Simulation summary

Compound	Space group	System	Theory	Remark	Result
InAl4PAs4	R3m	+0.75% uniaxial strain along [0001]	SevenNet-l3i5 (machine-learned potential)	-	volume 24.2 Å³ per atom
AcAgOS	P4/nmm	-	TM	-	mean electron effective mass 0.26 electron masses
CaZrPd2	P4/mmm	-	AM05	doubtful	mean Fermi velocity 4.375 10⁵ m/s
Cs2Rb2HFBr2	P2/m	-	PBEsol+D3(BJ)	doubtful: it includes the strain energy of another functional's geometry	energy of mixing from Rb4HFBr2 and Cs4HFBr2 in the P2/m structure 13.25 meV/atom
Mg4ZnS5	R3m	-	r²SCAN	-	theoretical smallest direct gap 3.291 eV
SrCaNb2B8	Immm	-	LDA	doubtful: it includes the strain energy of another functional's geometry	formation energy -0.51 eV per atom
SrNi2As2	I4/mmm	+3% biaxial strain parallel to (100), zero out-of-plane strain	HSE12s	without LO-TO splitting	highest zone-center phonon frequency 233 cm⁻¹
TiMoSi2	C2/m	-	r²SCAN	-	formation energy -0.30 eV per atom